Calculated properties

PBEsol predicts that the band of the wag of CH2 bonded to two C (mixed with the bend of CH bonded to two C and Ir; C-C stretch of CH2 bonded to two C; the higher in wavenumber of 2 such; one mode per cell) at the reacting site after the step O-H* + Ir(MeCp)(chd) → O-Ir(chd)* + MeCpH (chd = 1,3-cyclohexadiene) on (101) surface of α-cristobalite SiO₂ with 4.9 Q³ silanols/nm² (cell covering 1.6 square nanometres) (remark: not checked against measurements; the product may have lower forms; rough, from few k-points) has an I_IR per cell (in-plane, x + y) of 5.7 km/mol.